Simulation summary

- LaScOTe2 (P4/nmm): DFT-PBEsol computed E_gap 0.00 eV